compound; system; functional; remark; result
oxidation of the Si-Si bond in the silicon cluster model Si(SiH3)F2-SiH3 by H2O2 in aqueous solution; 1 extra explicit H2O, etchant concentration 1 mol/L, multi-step oxidative route; ωB97M-V/C-PCM//B3LYP-D4; "this method missed its lab check; a structure keeps a stray imaginary mode"; relative free energy of the third TS with respect to the separated reactants, Si-O forms, Si-Si breaks, O-O breaks and H transfers, 25 °C 86.7 kJ mol⁻¹
HF2⁻-induced splitting of SiF3-OSiH3 (SiO2 model cluster) at its Si–O bond under aqueous conditions; with 6 extra explicit water molecules and 1 M etchant, via an associative route; LC-ωPBE-D3(BJ)/SMD//B3LYP-D4; "this method missed its lab check; in ωB97M-V/SMD it lies below a neighboring minimum, so is no barrier from that side"; free energy of the third activated complex (H transfer) relative to the sum of the individual reactant free energies at 25 °C -37.8 kJ mol⁻¹